Simulation summary

[r2SCAN+rVV10 shifted to the HSE06 gap] LaGaSe2 [P21/m]: refractive index at long wavelengths = 3.42, electronic permittivity = 11.7, refractive index at 589 nm = 4.38, birefringence at long wavelengths = 0.425, birefringence at 589 nm = 0.849, onset of direct absorption at 1 per μm = 1.55 eV
[r2SCAN shifted to the HSE06 gap] CdZn₃S₄ [P4̄3m, no. 215]: refractive index at long wavelengths = 2.29, electronic permittivity = 5.24, refractive index at 589 nm = 2.39, Abbe number = 15, onset of direct absorption at 1 per μm = 2.96 eV, calculated onset above band gap = 0.02 eV
[r2SCAN shifted to the HSE06 gap] trigonal Y₂O₂S: refractive index at long wavelengths = 2.15, electronic permittivity = 4.62, refractive index at 589 nm = 2.20, birefringence at long wavelengths = 0.001, birefringence at 589 nm = 0.000, Abbe number = 29; vs experiment: refractive index 2.15
[r2SCAN+rVV10 shifted to the HSE06 gap] Rb₂NiWS₄ [Fddd, no. 70]: refractive index at long wavelengths = 2.41, electronic permittivity = 5.81, refractive index at 589 nm = 3.01, birefringence at long wavelengths = 0.525, birefringence at 589 nm = 0.660, onset of direct absorption at 1 per μm = 2.09 eV
[r2SCAN+rVV10 shifted to the HSE06 gap] K₃NpCl₇ [Cm, no. 8]: refractive index at long wavelengths = 1.66, electronic permittivity = 2.75, refractive index at 589 nm = 1.69, birefringence at long wavelengths = 0.012, birefringence at 589 nm = 0.016, Abbe number = 25
[r2SCAN shifted to the HSE06 gap] Li2TlF5 [Cmcm]: refractive index at long wavelengths = 1.50, electronic permittivity = 2.24, refractive index at 589 nm = 1.51, birefringence at long wavelengths = 0.080, birefringence at 589 nm = 0.088, Abbe number = 42
[r2SCAN shifted to the HSE06 gap] Li₄DyEr₃S₈ [R3̄m, no. 166]: refractive index at long wavelengths = 2.32, electronic permittivity = 5.40, refractive index at 589 nm = 2.44, birefringence at long wavelengths = 0.096, birefringence at 589 nm = 0.118, Abbe number = 15
[r2SCAN shifted to the HSE06 gap] Cs₂ThO₃ [C2/m, no. 12]: refractive index at long wavelengths = 1.87, electronic permittivity = 3.51, refractive index at 589 nm = 1.91, birefringence at long wavelengths = 0.031, birefringence at 589 nm = 0.031, Abbe number = 39